Task: estimate the rev-vdW-DF2 result for the reaction Al(acac)(CH3)* → Al(acac)* + CH3* on Rh(211) (acac: acetylacetonate).
Answer: transition-state Al–C bond length for the bond being broken 2.78 Å, abs(ν_imag) at the TS, rigid slab 79 cm^-1, net Bader charge of the adsorbate at the transition state 0.65 e and ZPE(TS) − ZPE(reactant state) -0.05 eV

Q: What does r²SCAN molecular dynamics give for one impact of a neutral 6.8 eV Xe atom on clean Pt(111) surface (θi = 45° from the normal, impact parameters b1 = 1.34 Å and b2 = 1.03 Å (both top-layer Pt), Ts = 0 K, depth = 0 at the topmost host atom, negative above) (remark: one trajectory, not a mean)?
A: The E_kin of the projectile at 133.1 fs is 2.96 eV, the E_kin of the projectile at 193.1 fs is 3.29 eV, the E_kin of the projectile at 250.3 fs is 3.65 eV, the E_kin of the projectile at 278.4 fs is 3.62 eV and the E_kin of the projectile at 335.1 fs is 3.54 eV.